Computed values

Within r2SCAN+rVV10, V3Re2Al (space group P4/mmm) (on the lattice of V3Ta2Al) is found to have an electronic DOS in a window of about ±0.2 eV centered on the Fermi energy of 0.630 states/eV per atom, a spin polarization near the Fermi level of 58.77 % and a maximum local spin moment of 1.096 μB. Within mBEEF, ScHfNO₂ (space group I2₁2₁2₁) (remark: doubtful: it includes the strain energy of another functional's geometry) is found to have an E_form of -2.96 eV per atom. Nb₄Mo₃Ru₂ (space group P-3m1) was studied in DFT-PBEsol, where its softest optical mode frequency at q = 0 (negative if unstable) equals 126.0 cm-1. V8Hg (space group I4/mmm) was studied in PET-MAD-S 1.6 (machine-learned potential), where its softest optical mode frequency at q = 0 (negative if unstable) equals 92.76 cm-1. Within DFT-r2SCAN, Ge₄RuP₄ (space group P1) is found to have a volume of 18.1 Å^3/atom. ordered In₀.₄Al₀.₆P (space group R3m) (-2% biaxial strain parallel to (0001)) was studied in GFN1-xTB (tight binding), where its energy relative to the unstrained structure equals 7.894 meV per atom and its avg. in-plane stress (+ = tension) equals -2.773 GPa. Sc₂MnFeIr₂Al₂ (space group P-4m2) was studied in DFT-PBEsol, where its softest optical mode frequency at q = 0 (negative if unstable) equals 90.84 cm-1. Within DFT-HSE06, wurtzite cadmium oxide (initial space group Cmc21) is found to have a calculated bandgap of 1.11 eV. As measured, CdO (Fm-3m) has an optical gap of 2.29 eV (polycrystal, direct, Burstein-shifted, electron concentration 0.9 to 1.6e20 cm-3, photocurrent quantum yield spectra).